Computed values

| Crystal | Space group | Functional | Remark | Energy of mixing from SnSe and GeSe in the Pnma structure [meV/atom] |
|---|---|---|---|---|
| ordered Sn<sub>0.375</sub>Ge<sub>0.625</sub>Se | Cm | PET-OMat-S (machine-learned potential) | doubtful: it includes the strain energy of another functional's geometry | 4.612 |